{"formula": "B2 MnZn", "sg": "Pm-3m", "xc": "r2SCAN+DMFT at 600 K with a fixed double counting", "electron thermal conductivity at 600 K from dynamical mean-field theory [W/mK]": 6.47}
{"formula": "Mn3Ag", "sg": "No. 221", "case": "double counting: fixed, bands: r2scan, kelvin: 600", "xc": "r2SCAN+DMFT at 600 K with a fixed double counting", "electron thermal conductivity at 600 K from dynamical mean-field theory [W/mK]": 10.33}